First-principles data

Pb₅Se₃Te₂ (R3m, no. 160)
functional: r2SCAN meta-GGA
remark: without LO-TO splitting
highest Γ-point phonon frequency: 166 1/cm

intermetallic Ti₄Mn (I4/m, no. 87)
functional: r2SCAN meta-GGA
remark: without LO-TO splitting
highest Γ-point phonon frequency: 290 1/cm

Fr₂KSbH₂F₄ (I4/mmm, no. 139)
functional: PET-MAD-S 1.6 (machine-learned potential)
remark: without LO-TO splitting
highest Γ-point phonon frequency: 1211 1/cm

Ti2Cd (I4/mmm)
functional: r2SCAN meta-GGA
remark: without LO-TO splitting
highest Γ-point phonon frequency: 277 1/cm

yttrium cobalt fluoride (YCoF₆) (R3̄, no. 148)
functional: MACE-MPA-0 (machine-learned potential)
remark: without LO-TO splitting
highest Γ-point phonon frequency: 517 1/cm

intermetallic Mg₄RhAg (P4/mmm, no. 123)
functional: HSE06 hybrid DFT
remark: without LO-TO splitting
highest Γ-point phonon frequency: 338 1/cm

Y₂SSe₂ (R3̄m, no. 166)
functional: r²SCAN+D3(BJ)
remark: without LO-TO splitting
highest Γ-point phonon frequency: 267 1/cm

CdHg₄S₄Se (R3m, no. 160)
functional: DFT (PBEsol)
remark: without LO-TO splitting
highest Γ-point phonon frequency: 283 1/cm